DFT results

Formula & Space group & Case & Functional & dNN(Pd–As) at q = +1 [Å] & Pd displacement from the ideal lattice site, charge state +1 [Å] & dNN(Pd–As) at q = 0 [Å] & Pd displacement from the ideal lattice site, charge state 0 [Å] & dNN(Pd–As) at q = -2 [Å] & Pd displacement from the ideal lattice site, charge state -2 [Å] \\
\hline
cubic ordered AlSb0.75As0.25 & P-43m, #215 & substitutional Pd impurity at the Al site (PdAl), atomically ordered alloy & DD-RSH-CAM & 2.46 & 0.26 & 2.47 & 0.28 & 2.48 & 0.14 \\